Simulation summary

compound, space group, functional, result
TbCeLa2N4, P2/m, r²SCAN, nearest neighbours (Ce–N) 2.47 Å; nearest neighbours (Tb–N) 2.49 Å; nearest neighbours (La–N) 2.63 Å
Al2ZnCu4Fe, P4/mmm, r²SCAN, interband ε2 (3 eV) 13; interband ε2 (5 eV) 8.0